DFT results

Crystal; Space group; System; Method; Remark; Result; experiment
Pb4GeS2Se3; R-3m; -; PET-OMat-S (machine-learned potential); -; "elastic constant C44 41.16 GPa; Poisson's ratio (Hill average) 0.269; longitudinal speed of sound in a polycrystal 3.357 km/s; transverse speed of sound in a polycrystal 1.887 km/s; elastic Debye temperature 207.5 K"; -
CoNi4; I4/m; -; DFT-r2SCAN; -; magnetic moment 1.0 μB per atom; -
Rb3SeO4F; I4/mcm; -; DFT-HSE06; -; "density 3.885 g/cm³; mean distance to the nearest neighbour 2.183 Å; lattice constant a 7.761 Å; lattice constant c 11.87 Å; mean distance from the Rb site to its first shell of neighbours 3.030 Å"; -
Co2NbGe2; I4/mmm; -; DFT-HSE06; -; calculated band gap 0.0 eV; -
Na2PtS2; Immm; -; PET-OMAD-S+D3(BJ) (machine-learned potential); without LO-TO splitting; highest zone-center phonon 366 cm⁻¹; -
In4Al2P5As; P3m1; (0001) plane strained biaxially by -1.6%; DFT-PBEsol; -; electron effective mass 0.09 electron masses; -
Mg2TiO4; P-3m1; -; DFT-PBEsol; -; hole mass (harmonic mean over directions) 2.510 m_e; -
Bi2S3; P31c; +0.8% biaxial strain in the (0001) plane; MGGAC; -; calculated smallest direct gap 1.814 eV; Bi2S3 (Pnma): smallest direct gap = 1.7 eV (electrodeposited film)
Y2O2Te; I4/mmm; +2% biaxial strain in the (110) plane, other dimensions held; DFT-PBEsol; -; "hole mass (harmonic mean over directions) 0.419 m_e; energy relative to the unstrained cell 8.967 meV/atom; mean in-plane stress, positive in tension 3.691 GPa"; -
NaO2Cl; Cmcm; -; DFT-HSE06; -; volume 16 Å³ per atom; -
HfZrTiTe6; Cm; -1% [010] uniaxial strain; r²SCAN+D3(BJ); -; "density of states within about 0.2 eV of the Fermi level 0.277 states/eV per atom; energy relative to the unstrained cell 0.695 meV/atom; uniaxial stress, positive in tension -0.711 GPa"; -
TlCoCl3; P6_3/mmc; udud magnetic order; DFT-r2SCAN; -; largest spin moment on one atom 2.511 μB; -
RbAlAsH; P6_3mc; in the unit cell of RbAlPH; DFT-HSE06; -; "elastic constant C33 64.79 GPa; elastic constant C44 26.31 GPa; Poisson's ratio (Hill average) 0.265; longitudinal speed of sound in a polycrystal 4.832 km/s; transverse speed of sound in a polycrystal 2.731 km/s; elastic Debye temperature 324.0 K"; -
ZrTeS4; P2/m; -; PET-OMAD-S+D3(BJ) (machine-learned potential); -; "shear modulus (Hill average) 28.49 GPa; Young's modulus (Hill average) 69.89 GPa; Poisson's ratio (Hill average) 0.227"; -
BiSbS3; C2/m; -; mBEEF; -; calculated band gap 1.3 eV; -
BiScCl6; R-3; -; PET-OMat-S+D3(BJ) (machine-learned potential); -; lowest optical phonon at the zone centre (negative if imaginary) 62.12 cm⁻¹; -
SrNiSO6; P312; -; DFT-PBEsol; -; bulk modulus 128 GPa; -
La2Y3LuO9; P3m1; (10-10) plane strained biaxially by +0.8%; DFT-PBEsol; -; calculated band gap 3.9 eV; -
WGe2; I4/mmm; (001) plane strained biaxially by +1.2%; PET-MAD-S 1.6 (machine-learned potential); -; "energy relative to the unstrained cell 5.257 meV/atom; mean in-plane stress, positive in tension 4.459 GPa"; -
LaCu3Sb2; P-3m1; -; DFT (LDA); -; density of states within about 0.2 eV of the Fermi level 0.126 states/eV per atom; -
Nb2VCr; P4/mmm; in the unit cell of Nb2VMo; DFT-PBEsol; -; calculated band gap 0.0 eV; -
Cd2LaAuTe4; P2/m; -; DFT-r2SCAN; -; density of states within about 0.2 eV of the Fermi level 0.166 states/eV per atom; -
CeCuHf2N4; Cmcm; -; DFT-r2SCAN; -; "density of states within about 0.4 eV of the Fermi level 0.295 states/eV per atom; spin polarisation near the Fermi level 72.10 %; largest spin moment on one atom 0.597 μB"; -
C4H5N3O2; P1; P = 6 GPa; vdW-DF-cx; doubtful; electron effective mass 2.19 electron masses; -
Pd2PtNi3; R-3m; -; MACE-MPA-0 (machine-learned potential); -; bulk modulus 187 GPa; -
Cd2ZnS2Se; P3m1; P = 1.5 GPa; PET-MAD-S 1.6 (machine-learned potential); without LO-TO splitting; highest zone-center phonon 314 cm⁻¹; -
AsSe; P2_1/c; +2% [010] uniaxial strain; r²SCAN+D3(BJ); -; longest distance from As to its first shell of neighbours 2.589 Å; -
LuAgSe2; P-42_1m; -; DFT-PBEsol; -; electron effective mass 0.38 electron masses; -
Cu2CdSiS4; I-42m; -; r²SCAN+SOC; -; calculated band gap 1.4 eV; Cu2CdSiS4 (wurtz-stannite, Pmn21): band gap = 2.45 eV (300 K, indirect)
CaMnF6; P312; -; rSCAN; doubtful: it includes the strain energy of another functional's geometry; energy relative to the R-3 structure 5.58 meV/atom; -
CdSnGeO5; C2/c; -; vdW-DF-cx; doubtful: it includes the strain energy of another functional's geometry; formation energy -1.6 eV per atom; -
Ti4VC2N3; R3m; -; r²SCAN-L; -; density of states within about 0.2 eV of the Fermi level 0.351 states/eV per atom; -